Simulation summary

Au1 Ca1 Sb1 Sr1 [F-43m, No. 216]
functional: HSE06 hybrid DFT
lowest zone-center optical phonon frequency (negative if imaginary): 46.62 cm⁻¹

Bi1 S3 Sc1 [P2_1/m, No. 11]
functional: GGA-PBEsol
aggregate shear-wave velocity VS: 1.891 km/s
Debye temperature from elastic constants: 215.6 K